Relaxed structures from a DFT study of Ag at the Σ3 (112)[1-10] symmetric tilt grain boundary in fcc Ir

They can include metastable forms and reference structures, such as a clean host or a free molecule. Learned potentials proposed many of the starting structures, and made any amorphous part.

A slab (AgIr127), relaxed in r2SCAN with the first 16 atoms held:
128
Lattice="5.4376 6.6597 0 -5.4376 6.6597 0 0 0 37.24" pbc="T T F"
Ir -2.042 2.775 17.245
Ir 0.677 2.776 17.245
Ir -2.042 9.435 17.245
Ir 0.677 9.435 17.245
Ir -3.402 4.942 18.081
Ir -0.683 4.942 18.081
Ir 2.036 4.942 18.081
Ir -0.683 11.602 18.081
Ir -0.683 1.612 19.157
Ir -3.402 8.273 19.157
Ir -0.683 8.272 19.157
Ir 2.036 8.272 19.157
Ir -4.761 6.105 19.993
Ir -2.042 6.105 19.993
Ir 0.677 6.106 19.993
Ir 3.396 6.105 19.993
Ir -2.045 5.099 6.496
Ir 0.674 5.099 6.496
Ir 3.393 5.099 6.496
Ir 0.674 11.759 6.495
Ir -3.404 7.229 7.211
Ir -0.685 7.229 7.211
Ir 2.033 7.229 7.211
Ir 4.752 7.229 7.211
Ir -2.045 2.769 7.837
Ir 0.674 2.769 7.837
Ir -2.045 9.429 7.837
Ir 0.674 9.429 7.837
Ir -3.405 4.985 8.716
Ir -0.686 4.985 8.716
Ir 2.032 4.985 8.716
Ir -0.686 11.645 8.716
Ir -4.764 7.243 9.529
Ir -2.045 7.243 9.529
Ir 0.674 7.243 9.529
Ir 3.392 7.243 9.529
Ir -0.685 2.787 10.232
Ir 2.033 2.788 10.232
Ir -0.685 9.447 10.232
Ir 2.033 9.447 10.232
Ir -2.044 4.993 11.042
Ir 0.675 4.993 11.042
Ir 3.394 4.993 11.042
Ir 0.675 11.652 11.042
Ir -3.403 7.212 11.854
Ir -0.684 7.212 11.854
Ir 2.034 7.212 11.854
Ir 4.753 7.212 11.854
Ir -2.043 2.788 12.585
Ir 0.676 2.788 12.585
Ir -2.043 9.448 12.585
Ir 0.676 9.448 12.585
Ir -3.404 5.007 13.41
Ir -0.685 5.007 13.41
Ir 2.034 5.007 13.409
Ir -0.685 11.667 13.41
Ir -4.761 7.215 14.217
Ir -2.042 7.216 14.217
Ir 0.676 7.216 14.217
Ir 3.395 7.215 14.217
Ir -0.683 2.772 14.917
Ir 2.036 2.772 14.917
Ir -0.684 9.432 14.917
Ir 2.035 9.431 14.917
Ir -2.042 5.004 15.782
Ir 0.677 5.003 15.782
Ir 3.396 5.003 15.782
Ir 0.677 11.663 15.782
Ir -3.402 7.197 16.61
Ir -0.683 7.197 16.61
Ir 2.036 7.197 16.609
Ir 4.755 7.197 16.609
Ir -0.683 3.866 20.63
Ir 2.038 3.867 20.629
Ir -0.684 10.527 20.629
Ir 2.036 10.526 20.63
Ir 0.677 1.672 21.457
Ir -2.042 8.334 21.457
Ir 0.678 8.332 21.457
Ir 3.396 8.334 21.461
Ir -3.402 6.101 22.319
Ir -0.684 6.101 22.319
Ir 2.037 6.103 22.319
Ir 4.753 6.103 22.319
Ir -2.042 3.883 23.02
Ir 0.677 3.886 23.021
Ir -2.042 10.542 23.02
Ir 0.676 10.546 23.021
Ir -0.678 1.675 23.839
Ir -3.399 8.335 23.83
Ir -0.689 8.335 23.83
Ir 2.027 8.334 23.84
Ir -4.764 6.115 24.649
Ir 0.678 6.115 24.649
Ir -2.043 6.117 24.652
Ir 3.395 6.115 24.651
Ir -0.681 3.883 25.379
Ir 2.037 3.879 25.385
Ir -0.686 10.539 25.386
Ir 2.031 10.543 25.379
Ir 0.676 1.661 26.193
Ir -2.043 8.325 26.204
Ir 0.674 8.321 26.193
Ir 3.394 8.333 26.208
Ir -3.408 6.118 26.998
Ir -0.682 6.118 26.997
Ir 2.038 6.116 27.001
Ir 4.749 6.117 27.001
Ir -2.045 3.915 27.7
Ir 0.681 3.907 27.705
Ir -2.045 10.556 27.744
Ir 0.666 10.566 27.705
Ir -0.675 1.664 28.506
Ir -3.394 8.306 28.544
Ir -0.694 8.306 28.541
Ir 2.023 8.324 28.507
Ir -2.045 6.072 29.331
Ir -4.758 6.113 29.395
Ir 0.67 6.112 29.393
Ir 3.392 6.089 29.408
Ir -0.675 3.914 30.018
Ir 2.012 3.918 30.017
Ir -0.663 10.578 30.017
Ir 2.024 10.573 30.018
Ir 0.581 1.759 30.746
Ir 0.767 8.418 30.747
Ir 3.393 8.45 30.733
Ag -2.044 8.323 31.077

A slab (AgIr127), relaxed in r2SCAN with the first 16 atoms held:
128
Lattice="5.4376 6.6597 0 -5.4376 6.6597 0 0 0 37.24" pbc="T T F"
Ir -2.042 2.775 17.245
Ir 0.677 2.776 17.245
Ir -2.042 9.435 17.245
Ir 0.677 9.435 17.245
Ir -3.402 4.942 18.081
Ir -0.683 4.942 18.081
Ir 2.036 4.942 18.081
Ir -0.683 11.602 18.081
Ir -0.683 1.612 19.157
Ir -3.402 8.273 19.157
Ir -0.683 8.272 19.157
Ir 2.036 8.272 19.157
Ir -4.761 6.105 19.993
Ir -2.042 6.105 19.993
Ir 0.677 6.106 19.993
Ir 3.396 6.105 19.993
Ir -2.045 5.1 6.496
Ir 0.674 5.1 6.496
Ir 3.393 5.1 6.496
Ir 0.674 11.76 6.496
Ir -3.404 7.231 7.211
Ir -0.685 7.23 7.211
Ir 2.034 7.23 7.211
Ir 4.752 7.23 7.211
Ir -2.045 2.77 7.837
Ir 0.674 2.77 7.837
Ir -2.045 9.43 7.837
Ir 0.674 9.43 7.837
Ir -3.405 4.986 8.716
Ir -0.686 4.986 8.716
Ir 2.033 4.986 8.716
Ir -0.686 11.646 8.716
Ir -4.764 7.244 9.529
Ir -2.045 7.243 9.529
Ir 0.674 7.244 9.529
Ir 3.393 7.244 9.529
Ir -0.685 2.788 10.233
Ir 2.034 2.788 10.233
Ir -0.685 9.448 10.233
Ir 2.034 9.448 10.233
Ir -2.044 4.993 11.042
Ir 0.675 4.993 11.042
Ir 3.394 4.993 11.042
Ir 0.675 11.653 11.042
Ir -3.403 7.212 11.854
Ir -0.684 7.212 11.854
Ir 2.035 7.212 11.854
Ir 4.753 7.212 11.854
Ir -2.043 2.789 12.585
Ir 0.676 2.789 12.585
Ir -2.043 9.448 12.586
Ir 0.676 9.448 12.586
Ir -3.404 5.007 13.409
Ir -0.685 5.007 13.41
Ir 2.034 5.008 13.409
Ir -0.685 11.667 13.409
Ir -4.761 7.216 14.216
Ir -2.042 7.216 14.216
Ir 0.676 7.216 14.216
Ir 3.395 7.216 14.216
Ir -0.683 2.772 14.918
Ir 2.035 2.772 14.917
Ir -0.683 9.431 14.918
Ir 2.035 9.431 14.917
Ir -2.042 5.003 15.782
Ir 0.677 5.003 15.782
Ir 3.396 5.003 15.782
Ir 0.677 11.663 15.782
Ir -3.402 7.197 16.61
Ir -0.683 7.197 16.609
Ir 2.036 7.197 16.61
Ir 4.755 7.196 16.608
Ir -0.683 3.867 20.638
Ir 2.036 3.867 20.633
Ir -0.683 10.528 20.63
Ir 2.036 10.527 20.633
Ir 0.676 1.674 21.459
Ir -2.041 8.333 21.455
Ir 0.676 8.333 21.456
Ir 3.397 8.334 21.459
Ir -3.402 6.1 22.315
Ir -0.683 6.098 22.315
Ir 2.036 6.1 22.315
Ir 4.754 6.097 22.318
Ir -2.047 3.885 23.036
Ir 0.681 3.885 23.036
Ir -2.042 10.542 23.023
Ir 0.675 10.542 23.023
Ir -0.685 1.671 23.835
Ir -3.404 8.332 23.822
Ir -0.685 8.336 23.834
Ir 2.035 8.332 23.822
Ir -2.042 6.118 24.645
Ir 0.675 6.118 24.645
Ir -4.761 6.112 24.651
Ir 3.393 6.112 24.652
Ir -0.685 3.891 25.399
Ir 2.031 3.88 25.384
Ir -0.684 10.542 25.397
Ir 2.037 10.54 25.382
Ir 0.674 1.664 26.192
Ir -2.041 8.325 26.188
Ir 0.672 8.325 26.187
Ir 3.395 8.323 26.192
Ir -3.399 6.111 26.996
Ir -0.685 6.11 27.002
Ir 2.028 6.112 26.996
Ir 4.752 6.107 27.017
Ir -2.054 3.912 27.708
Ir 0.682 3.911 27.708
Ir -2.027 10.559 27.741
Ir 0.657 10.557 27.741
Ir -0.686 1.66 28.52
Ir -3.388 8.308 28.529
Ir -0.686 8.346 28.511
Ir 2.017 8.309 28.528
Ir -4.743 6.123 29.334
Ir 3.373 6.122 29.334
Ir -2.052 6.092 29.396
Ir 0.682 6.093 29.396
Ir -0.685 3.894 30.033
Ir 2.004 3.88 30.024
Ir 2.062 10.539 30.024
Ir 0.666 1.751 30.749
Ir -1.98 8.447 30.72
Ir 0.61 8.446 30.72
Ir 3.402 8.411 30.75
Ag -0.685 10.886 30.808

A slab (AgIr127), relaxed in r2SCAN with the first 16 atoms held:
128
Lattice="5.4376 6.6597 0 -5.4376 6.6597 0 0 0 37.24" pbc="T T F"
Ir -2.042 2.775 17.245
Ir 0.677 2.776 17.245
Ir -2.042 9.435 17.245
Ir 0.677 9.435 17.245
Ir -3.402 4.942 18.081
Ir -0.683 4.942 18.081
Ir 2.036 4.942 18.081
Ir -0.683 11.602 18.081
Ir -0.683 1.612 19.157
Ir -3.402 8.273 19.157
Ir -0.683 8.272 19.157
Ir 2.036 8.272 19.157
Ir -4.761 6.105 19.993
Ir -2.042 6.105 19.993
Ir 0.677 6.106 19.993
Ir 3.396 6.105 19.993
Ir -2.045 5.1 6.496
Ir 0.674 5.1 6.496
Ir 3.393 5.1 6.496
Ir 0.674 11.76 6.496
Ir -3.404 7.23 7.212
Ir -0.685 7.23 7.212
Ir 2.034 7.23 7.212
Ir 4.752 7.23 7.212
Ir -2.045 2.77 7.837
Ir 0.674 2.77 7.837
Ir -2.045 9.43 7.837
Ir 0.674 9.43 7.837
Ir -3.405 4.986 8.716
Ir -0.686 4.986 8.716
Ir 2.032 4.986 8.717
Ir -0.686 11.646 8.717
Ir -4.764 7.244 9.529
Ir -2.045 7.244 9.529
Ir 0.674 7.244 9.529
Ir 3.392 7.243 9.529
Ir -0.685 2.788 10.233
Ir 2.034 2.788 10.233
Ir -0.685 9.448 10.233
Ir 2.034 9.448 10.233
Ir -2.044 4.993 11.042
Ir 0.675 4.993 11.042
Ir 3.394 4.993 11.042
Ir 0.675 11.653 11.043
Ir -3.403 7.212 11.855
Ir -0.684 7.212 11.855
Ir 2.034 7.212 11.855
Ir 4.753 7.212 11.855
Ir -2.043 2.789 12.586
Ir 0.676 2.789 12.585
Ir -2.043 9.449 12.585
Ir 0.676 9.448 12.585
Ir -3.404 5.007 13.41
Ir -0.685 5.008 13.41
Ir 2.034 5.008 13.41
Ir -0.685 11.667 13.41
Ir -4.761 7.216 14.217
Ir -2.042 7.216 14.217
Ir 0.676 7.216 14.217
Ir 3.395 7.216 14.217
Ir -0.683 2.772 14.918
Ir 2.035 2.773 14.918
Ir -0.683 9.432 14.918
Ir 2.035 9.432 14.918
Ir -2.042 5.004 15.782
Ir 0.677 5.004 15.782
Ir 3.396 5.004 15.783
Ir 0.677 11.664 15.783
Ir -3.402 7.197 16.61
Ir -0.683 7.197 16.61
Ir 2.036 7.197 16.61
Ir 4.755 7.197 16.61
Ir -0.684 3.868 20.63
Ir 2.037 3.868 20.628
Ir -0.684 10.527 20.628
Ir 2.037 10.528 20.63
Ir 0.677 1.675 21.454
Ir -2.042 8.332 21.456
Ir 0.677 8.336 21.453
Ir 3.396 8.331 21.455
Ir -3.406 6.103 22.328
Ir -0.679 6.103 22.328
Ir 2.037 6.101 22.318
Ir 4.753 6.101 22.317
Ir -2.042 3.882 23.022
Ir 0.677 3.884 23.02
Ir -2.042 10.546 23.025
Ir 0.675 10.544 23.021
Ir -0.685 1.674 23.828
Ir -3.402 8.341 23.828
Ir -0.686 8.34 23.828
Ir 2.034 8.333 23.828
Ir -4.759 6.12 24.643
Ir 0.673 6.12 24.644
Ir -2.043 6.126 24.654
Ir 3.395 6.117 24.656
Ir -0.684 3.882 25.38
Ir 2.036 3.887 25.386
Ir -0.686 10.547 25.386
Ir 2.035 10.541 25.38
Ir 0.671 1.664 26.195
Ir -2.044 8.327 26.202
Ir 0.678 8.323 26.194
Ir 3.394 8.315 26.209
Ir -3.408 6.118 26.99
Ir -0.681 6.118 26.99
Ir 2.04 6.114 27.014
Ir 4.747 6.114 27.012
Ir -2.045 3.915 27.702
Ir 0.686 3.921 27.709
Ir -2.045 10.587 27.726
Ir 0.662 10.582 27.707
Ir -0.696 1.658 28.522
Ir -3.408 8.308 28.511
Ir -0.683 8.307 28.511
Ir 2.043 8.318 28.522
Ir -4.732 6.098 29.381
Ir -2.045 6.092 29.394
Ir 0.643 6.097 29.382
Ag 3.393 6.097 29.83
Ir 1.981 3.812 30.049
Ir -0.663 3.92 30.025
Ir -0.632 10.47 30.049
Ir 2.011 10.581 30.024
Ir 0.628 1.742 30.736
Ir -2.045 8.399 30.734
Ir 0.719 8.401 30.736
Ir 3.392 8.564 30.791
